{"formula": "HfZrGe2O8", "sg": "I-4", "xc": "PBE", "average volume per atom [Å³/atom]": 11}
{"formula": "rhombohedral ordered In0.5Al0.5N(11-20) surface", "sg": "No. 160", "case": "slab thickness = 9.9 Å", "xc": "LDA", "calculated band gap [eV]": 1.0, "lab value": "In0.5Al0.5N (alloy, wurtzite, P63mc): optical gap 2.56 eV (film, sputtered on sapphire, degenerate n-type 10^20-10^21 cm-3, Burstein-Moss shifted)"}
{"formula": "ScAlAs2", "sg": "R-3m", "case": "(11-20) surface, 5.7 Å film", "xc": "PBEsol", "workfunction [eV]": 4.2}
{"formula": "monoclinic Ti3TaGe2Si6", "sg": "No. 5", "xc": "PET-OMat-S (machine-learned potential)", "bulk modulus K [GPa]": 141}
{"formula": "orthorhombic TiZrN(1 0 0) surface", "sg": "No. 31", "case": "slab thickness = 4.8 Å", "xc": "PBE", "workfunction [eV]": 3.4}
{"formula": "HgSO4", "case": "Ga substituting for Hg in a sheet, 1 in 4", "xc": "PBE", "calculated maximum bandgap in the neighbourhood of the Fermi energy [eV]": 1.402, "calculated E_gap (HOMO-LUMO) [eV]": 0.385}
{"formula": "orthorhombic LiC(0 1 0) surface", "sg": "No. 71", "case": "slab thickness = 7.2 Å", "xc": "PBEsol+D3", "IP [eV]": 6.1}
{"formula": "β-yttrium pyrosilicate(1 1 0) surface", "sg": "No. 12", "case": "slab thickness = 5.4 Å", "xc": "PBE", "EA [eV]": 2.4}